RhPt₂Ge₄ in C2/m by r²SCAN → CIELAB lightness 78, CIELAB red-green coordinate a* 0.00, CIELAB b* 6, CIELAB chroma 6
Ti₄CoN₂ in Cmcm by r²SCAN → theoretical VBM–CBM gap 0.0 eV
Cu₃Ag in Imma by r²SCAN → Fermi-level DOS projected onto Cu 3d orbitals (per eV per Cu atom) 0.091, Fermi-level DOS projected onto Ag 4d orbitals (per eV per Ag atom) 0.049
GaSi₃C₃N in Pm by r²SCAN → electron effective mass me* at 7° from the (001) normal 0.40 m0, me*[010] 0.41 m0, effective mass mn* for electrons 7° away from the a axis 0.52 m0
C₁₀H₁₅N₉Zn in P-1 by r2SCAN+rVV10 → electric field gradient Vzz at Zn -3.27 ×10²¹ V/m², electric field gradient asymmetry η at the zinc nucleus 0.32, magnitude of CQ(Zn) 9.64 MHz, highest nuclear quadrupole resonance frequency of zinc 2.84 MHz
Mg₃Rh₄Bi in R-3m by r²SCAN → formation enthalpy -0.5 eV/atom
HfNb2Zn6 in R-3m by r²SCAN → (ρλ)_max (worst transport axis) 35.2 ×10⁻¹⁶ Ω m²
TiNbMo in P3m1 by r²SCAN → modulus of elasticity in shear 47.0 GPa, Young's modulus 130 GPa, lateral contraction ratio ν 0.38, calculated density 7.85 g/cm3, bulk modulus −V(∂P/∂V) 178 GPa, universal elastic anisotropy index 1.1
RbSbOSe in Cc by r2SCAN+rVV10 → effective mass of electrons 0.78 m0
C12H19BiN2O4S in Pc by r2SCAN shifted to the HSE06 gap with spin–orbit coupling → refractive index n (λ → ∞) 1.69, electronic contribution to the dielectric constant 2.86, n(589 nm) 1.73, long-wavelength birefringence 0.101, refractive-index anisotropy at 589 nm 0.116, Abbe's number 28
Ba3CoON2 in P4/mmm by r²SCAN → dNN(Co–N) 1.77 Å, dNN(Ba–O) 2.67 Å, dNN(Ba–N) 2.85 Å
LuCo₃ in R-3m by r²SCAN → average volume of lutetium atoms by Bader partitioning 13.9 Å³, average volume of cobalt atoms by Bader partitioning 14.0 Å³
K₃La(AsO₄)₂ in P2₁ by r²SCAN → modulus of elasticity in shear 24.8 GPa, Young's modulus 63.7 GPa, lateral contraction ratio ν 0.29, calculated density 3.98 g/cm3, bulk modulus −V(∂P/∂V) 48.2 GPa, universal elastic anisotropy index 0.35
LaNi2Bi2 in P4/nmm by r²SCAN → CIELAB lightness 74, CIELAB red-green coordinate a* 1, CIELAB b* 7, CIELAB chroma 7
Ba2CaPd4Ge3 in P-4m2 by r²SCAN → cell volume per atom 22 Å³/atom
Ba₂PdZn₃Ge₄ in P-4m2 by r²SCAN → Fermi-level DOS projected onto Ba 5d orbitals (per eV per Ba atom) 0.38, Fermi-level DOS projected onto Pd 4d orbitals (per eV per Pd atom) 0.39, Fermi-level DOS projected onto Zn 3d orbitals (per eV per Zn atom) 0.014, Fermi-level DOS projected onto Ge 4s orbitals (per eV per Ge atom) 0.040, Fermi-level DOS projected onto Ge 4p orbitals (per eV per Ge atom) 0.48